First-principles data

Ba2ZnFe2F14 in Pc by r2SCAN+U → mean atomic volume 13.7 Å³/atom
Sc3Fe7Ga2 in R-3m by r2SCAN → mean atomic volume 14.7 Å³/atom